At the DFT-HSE06 level, tetragonal lithium manganese iodide Li2MnI4 (I-42m, no. 121) shows a calculated layer band gap of 4.63 eV. According to DFT-HSE06, orthorhombic tin oxide SnO (Cmce, no. 64) has a calculated layer band gap of 2.96 eV. According to r²SCAN+rVV10, CdGa2I6 (R3) has a calculated layer band gap of 2.45 eV, a calculated layer least direct gap of 2.71 eV and a calculated layer band gap with spin-orbit coupling of 2.36 eV. At the DFT-HSE06 level, Sb3SeI7 (P3m1) shows a calculated layer band gap of 2.09 eV. According to DFT-HSE06, monoclinic ordered Mg0.5Hg0.5Cl2 (C2/m, no. 12) has a calculated layer band gap of 4.01 eV. According to r²SCAN+rVV10, tetragonal silver gold sulfide Ag2AuS2 (I4/mmm, no. 139) has a calculated layer band gap of 0.00 eV. According to DFT-HSE06, trigonal Mn2GeI6 (P-31m, no. 162) has a calculated layer band gap of 3.59 eV. At the DFT-HSE06 level, triclinic Zr(NH3)F4 (P-1, no. 2) shows a calculated layer band gap of 7.23 eV. According to r²SCAN+rVV10, monoclinic manganese titanium sulfide MnTiS4 (P2/m, no. 10) has a calculated layer band gap of 0.27 eV and a calculated layer least direct gap of 0.36 eV. According to DFT-HSE06, rhombohedral YHI2 (R3m, no. 160) has a calculated layer band gap of 4.16 eV. At the DFT-HSE06 level, orthorhombic UO2Br (Cmcm, no. 63) shows a calculated layer band gap of 2.96 eV. At the r²SCAN+rVV10 level, ThS3 (P21/m) shows a calculated layer band gap of 2.38 eV, a calculated layer least direct gap of 2.50 eV and a calculated layer band gap with spin-orbit coupling of 2.38 eV. According to DFT-HSE06, AgPSe3F6 (C2/m) has a calculated layer band gap of 2.72 eV. According to r²SCAN+rVV10, monoclinic NbOCl2 (C2, no. 5) has a calculated layer band gap of 1.15 eV and a calculated layer least direct gap of 1.24 eV. According to DFT-HSE06, PtTeBr2 (P-1) has a calculated layer band gap of 1.74 eV. According to DFT-HSE06, triclinic TlInGe2Cl8 (P-1, no. 2) has a calculated layer band gap of 4.26 eV. At the DFT-HSE06 level, monoclinic US2I2 (C2/m, no. 12) shows a calculated layer band gap of 2.70 eV. At the r²SCAN+rVV10 level, monoclinic PtGe2Te2S2 (C2/m, no. 12) shows a calculated layer band gap of 1.19 eV, a calculated layer least direct gap of 1.30 eV and a calculated layer band gap with spin-orbit coupling of 0.99 eV. According to r²SCAN+rVV10, monoclinic titanium niobium sulfide TiNbS4 (C2/m, no. 12) has a calculated layer band gap of 0.00 eV. According to DFT-HSE06, monoclinic CrAsS4 (C2/m, no. 12) has a calculated layer band gap of 0.72 eV. At the DFT-HSE06 level, monoclinic CaSeO3 (P2_1/c, no. 14) shows a calculated layer band gap of 6.04 eV. At the r²SCAN+rVV10 level, monoclinic SnSbSe4 (P2/m, no. 10) shows a calculated layer band gap of 0.00 eV. According to DFT-HSE06, monoclinic C7H7NO6Zn (C2/c, no. 15) has a calculated layer band gap of 5.11 eV. According to DFT-HSE06, monoclinic strontium europium iodide SrEuI4 (P2/m, no. 10) has a calculated layer band gap of 3.44 eV.